{"formula": "Mg3Pt5", "sg": "Cmmm", "xc": "r2SCAN", "volume per atom [A^3/atom]": 15}
{"formula": "Cd2InLu", "sg": "P4/mmm", "xc": "PBEsol", "volume per atom [A^3/atom]": 22}